DFT results

Q: What does r²SCAN+SOC give for Nb8Pd [No. 139]?
A: The computed energy gap is 0.00 eV.

Task: estimate the GW (G₀W₀@PBE) result for Sr2FeH6 [Fm-3m].
Answer: computed direct gap Eg,dir 2.498 eV

Task: estimate the HSE06 result for K2SrGeCl6 [No. 146] (remark: doubtful).
Answer: me* 0.94 m₀

Q: What does TM give for Mg2ZnN2 [No. 139] (uniaxial strain ε = +1% along [100])?
A: The computed direct gap Eg,dir is 0.338 eV.

Task: estimate the r2SCAN result for BaCuZnAl [No. 160] (remark: without LO-TO splitting).
Answer: highest optical phonon frequency at Γ 304 cm^-1

Task: estimate the AM05 result for MoNbAl6 [C2/m].
Answer: average volume per atom 15.2 Å³ per atom

Q: What does SOGGA give for Fr2ZnH4 [No. 139]?
A: The B0 is 17 GPa.

Q: What does HSEsol give for MoTeS4 [No. 10] (ε_biax = +2% in the (100) plane)?
A: The computed energy gap is 0.00 eV.